Calculated properties

tetragonal Hg₂SeTe in P4̄m2 by DFT-PBEsol → ρ 7.956 g/cm³, average nearest-neighbor distance ⟨dNN⟩ 2.715 angstrom, average distance from Te to its 4 nearest neighbors 2.796 angstrom, average distance from Se to its 4 nearest neighbors 2.689 angstrom
orthorhombic C₅Nb₄Ta in Amm2 by DFT-PBE → ρ 8.778 g/cm³, average nearest-neighbor distance ⟨dNN⟩ 2.271 angstrom, unit cell dimension a 2.877 angstrom, unit-cell parameter b 15.24 angstrom, lattice constant c 5.286 angstrom, average distance from C to its 6 nearest neighbors 2.274 angstrom
trigonal Mo₂O₉Re in P3̄m1 by DFT-r2SCAN → ρ 5.338 g/cm³, average nearest-neighbor distance ⟨dNN⟩ 1.877 angstrom, unit cell dimension a 5.351 angstrom, lattice constant c 6.550 angstrom, average distance from Mo to its 6 nearest neighbors 1.901 angstrom
monoclinic HfIn₂O₇Si in Cm by DFT-PBE → ρ 5.914 g/cm³, average nearest-neighbor distance ⟨dNN⟩ 1.845 angstrom, unit cell dimension a 6.648 angstrom, unit-cell parameter b 8.956 angstrom, lattice constant c 5.271 angstrom, ∠(a, c) of the conventional cell 101.3 °